First-principles data

We ran evGW0@PBEsol on CdInGaGeN4 in I-4 and found that its calculated band gap is 1.43 eV.
We ran PBEsol on WTa$_{5}$ (101) in No. 123 (12.4 Å thick) and found that its calculated band gap is 0.00 eV.